DFT results

[HSE06] Sc3Sb2Te (010) surface (C2/m), 12.3 Å thick layer: computed bandgap = 0.0 eV
[HSE06] Cd8S5Te3 (Cm): length of lattice vector a = 28.51 angstrom, lattice parameter b = 4.339 angstrom, c = 7.505 angstrom